## O diffusion along the Al(111)/Ti-terminated TiN(111) coincidence interface, commensurate 13:12 interface supercell, rotated 16.1°, TiN strained -1.7%/-1.7%
DFT-PBEsol results
remark: the same calculation in r2SCAN missed its lab check; an idealized interface
segregation energy from its most stable site in bulk Al (negative if bound): -0.43 eV